DFT results

Calculations on trigonal InSiTe3 (P-31m, No. 162) with r2SCAN+D3(BJ) yield a strong optical absorption onset E_onset at 10 μm⁻¹ of 1.590 eV, a R(589 nm) of 37.38 %, a n(589 nm) of 3.927, an optical extinction coefficient at a wavelength of 589 nm of 0.899, a n(193 nm) of 1.359 and an optical extinction coefficient at a wavelength of 193 nm of 2.608.